Computed values

Compound; Space group; Functional; Result
ZnMnGeO4; R-3; DFT-HSE06; formation energy -1.79 eV per atom
Ni2Co2MgY; #44; DFT-PBEsol; "G 63 GPa; Young's modulus E 163 GPa"